First-principles data

Li3Ag in Cmmm by HISS -> D(E) averaged from about 0.2 eV below to about 0.2 eV above E_F 0.340 states/eV per atom, avg. Fermi velocity v_F 8.509 10⁵ m/s
BiScO4 in C2/c, monoclinic by LDA -> hole effective mass m_h* harmonically averaged over directions 2.489 m0
GaHg2CuTe2S2 in C2, monoclinic by LDA (remark: doubtful: it includes the strain energy of another functional's geometry) -> ΔH_mix relative to CuHg2GaTe4 (I-42m) and CuHg2GaS4 (I-42m) 19.54 meV per atom
Sn4AuCuMg2Ba4 in Imm2, orthorhombic by PET-OMat-S (machine-learned potential) (remark: without LO-TO splitting) -> highest phonon wavenumber at q = 0 (without LO–TO splitting) 262 1/cm
C in Fd-3m, +2.4% uniaxial strain along [111], other dimensions held by LDA -> theoretical smallest direct gap 5.035 eV [experiment: unstrained C (diamond, Fd-3m): smallest direct gap = 7.3 eV (298 K)]
RhTiLiGe in F-43m, cubic by PET-MAD-S 1.6 (machine-learned potential) -> Voigt–Reuss–Hill shear modulus 50.59 GPa, E_Hill 135.1 GPa, elastic modulus C11 163.6 GPa, elastic modulus C12 122.3 GPa, elastic modulus C44 90.70 GPa, Poisson's ratio (Voigt–Reuss–Hill average) 0.335
Ga5InB2As8 in R3m, rhombohedral by r²SCAN+SOC -> ΔE_f -0.18 eV/atom
In2ZnLaAl in I-4m2, tetragonal by r²SCAN+SOC -> mean atomic volume 23.7 Å3/atom
L12 Pd3Sn in Pm-3m by GGA-PBEsol -> K_0 179 GPa
SnSi2 in P3m1, trigonal by HSE -> theoretical band gap 0.71 eV
Ti3N2 in R-3c, rhombohedral by HSE -> D(E) averaged from about 0.2 eV below to about 0.2 eV above E_F 0.298 states/eV per atom
Ca3BaSe4 in Cmmm, orthorhombic by PBEsol+D3(BJ) (remark: doubtful: it includes the strain energy of another functional's geometry) -> ΔE_f -2.04 eV/atom
CaGa6 in P4/mmm, on the lattice of SrGa6 by GGA-PBEsol -> D(E) averaged from about 0.2 eV below to about 0.2 eV above E_F 0.315 states/eV per atom
GaLuCO in R-3m, rhombohedral by GGA-PBEsol -> ε(0) 20.8
TaHf3C in Pm-3m, cubic by SevenNet-l3i5 (machine-learned potential) -> lowest zone-center optical phonon frequency (negative if imaginary) 54.00 1/cm
Zn6CdS7 in R3m, rhombohedral by HSE -> theoretical smallest direct gap 2.759 eV
Pt5Rh in P-62m by LDA (remark: doubtful) -> D(E) averaged from about 0.2 eV below to about 0.2 eV above E_F 2.007 states/eV per atom
ZnRu3 in P-6m2, hexagonal by r²SCAN -> D(E) averaged from about 0.2 eV below to about 0.2 eV above E_F 0.558 states/eV per atom, avg. Fermi velocity v_F 5.241 10⁵ m/s
MgCuP in P4/nmm by MACE-MPA-0 (machine-learned potential) -> mean atomic volume 15.2 Å3/atom
GaW2 in I4/mcm, tetragonal by HSE -> ΔE_f 0.29 eV/atom
CdRbAs in P4/nmm, tetragonal by GGA-PBEsol -> mean atomic volume 28.6 Å3/atom
Na2KCsTe2 in P4mm, tetragonal, +2.4% equibiaxial strain in (110) by rSCAN -> theoretical smallest direct gap 2.300 eV
SnTe in Pnma, at 4 GPa by r²SCAN+SOC -> theoretical band gap 0.00 eV [experiment: SnTe (NaCl type, Fm-3m) at ambient pressure: band gap = 0.18 eV (300 K)]
IrLaCa in I4mm, tetragonal by MACE-MPA-0 (machine-learned potential) -> elastic modulus C44 11.72 GPa, Poisson's ratio (Voigt–Reuss–Hill average) 0.314, longitudinal wave velocity of the polycrystalline aggregate 2.832 km/s, v_t (polycrystal) 1.474 km/s, elastic Debye temperature θ_D 160.1 K